DFT results

AlP (F-43m) with Ge on 1.56% of the Al sites (3.8×10²⁰ cm⁻³), periodic array of neutral dopants, at the undoped r2SCAN lattice, site symmetry -43m
functional: DFT (r2SCAN)
remark: not checked against measurements
average Ge nearest-neighbor distance: 2.388 Å
displacement of the Ge atom from its ideal lattice site: 0.00 Å
mean undoped-host bond length at the substitution site: 2.372 Å

GaP (F-43m) with Ge on 6.25% of the P sites (1.5×10²¹ cm⁻³), periodic array of neutral dopants, at the undoped r2SCAN lattice, site symmetry -43m
functional: DFT (r2SCAN)
remark: not checked against measurements
average Ge nearest-neighbor distance: 2.394 Å
displacement of the Ge atom from its ideal lattice site: 0.00 Å
mean undoped-host bond length at the substitution site: 2.361 Å